Calculated properties

Within DFT (PBEsol), Ge3Na (Pm-3m) is found to have a resistivity times mean free path, ρλ (mean over directions) of 6.462 10⁻¹⁶ Ω m², a Poisson's ratio (Hill average) of 0.350, a longitudinal speed of sound in a polycrystal of 3.909 km/s, a transverse speed of sound in a polycrystal of 1.878 km/s and an elastic Debye temperature of 236.0 K.
Within DFT (PBEsol), Co2CuAl2 (R3m) (on the lattice of Ag2CuAl2) is found to have a resistivity times mean free path, ρλ (mean over directions) of 9.433 10⁻¹⁶ Ω m², a resistivity times mean free path, ρλ (in the basal plane) of 8.482 10⁻¹⁶ Ω m² and a resistivity times mean free path, ρλ (along c) of 12.16 10⁻¹⁶ Ω m².
ordered Nb0.5Ta0.5W (P4mm) was studied in DFT (PBEsol), where its resistivity times mean free path, ρλ (mean over directions) equals 7.018 10⁻¹⁶ Ω m², its resistivity times mean free path, ρλ (in the basal plane) equals 6.704 10⁻¹⁶ Ω m², its resistivity times mean free path, ρλ (along c) equals 7.745 10⁻¹⁶ Ω m², its Poisson's ratio (Hill average) equals 0.321, its longitudinal speed of sound in a polycrystal equals 4.941 km/s and its transverse speed of sound in a polycrystal equals 2.540 km/s.
Al2CoRu (P4/mmm) was studied in DFT (PBE), where its resistivity times mean free path, ρλ (mean over directions) equals 9.972 10⁻¹⁶ Ω m², its resistivity times mean free path, ρλ (in the basal plane) equals 9.621 10⁻¹⁶ Ω m², its resistivity times mean free path, ρλ (along c) equals 10.76 10⁻¹⁶ Ω m², its Poisson's ratio (Hill average) equals 0.257, its longitudinal speed of sound in a polycrystal equals 6.903 km/s and its transverse speed of sound in a polycrystal equals 3.950 km/s.